Calculated properties

Hf2Zr3Zn (space group P4/mmm); r2SCAN; reflectance at 450 nm 47 %; reflectance at 550 nm 56 %; reflectance at 633 nm 60 %; reflectance at 650 nm 60 %
orthorhombic TiV$_{12}$Al$_{3}$ (space group Pmmm); r2SCAN; E$_{f}$ -0.1 eV per atom
monoclinic Al(NH$_{3}$)$_{2}$F$_{3}$ (space group C2/m); r2SCAN+rVV10; atomic volume 8 Å3/atom
monoclinic C$_{8}$H$_{13}$F$_{2}$N$_{3}$O$_{3}$S (space group P2$_{1}$); r2SCAN+rVV10; electron band mass 6.20 m_0